Simulation summary

Crystal; Symmetry; Theory; Remark; Formation energy [eV/atom]
Cd2ClSb; R3m; DFT (PBEsol); -; -0.27
YFeO3; R-3c; DFT-LDA; -; -2.79
AlO6Y3; Cm; DFT-LDA; doubtful: it includes the strain energy of another functional's geometry; -3.67
Au3CoTh2; P-6m2; r2SCAN meta-GGA; -; -0.51